{"compound": "O3-NaRhO2", "space_group": "R-3m", "method": "r2SCAN meta-GGA", "magnetic moment [μB/atom]": 0.00}
{"compound": "orthorhombic AlGe₄", "space_group": "Pmm2, No. 25", "method": "r2SCAN meta-GGA", "magnetic moment [μB/atom]": 0.00}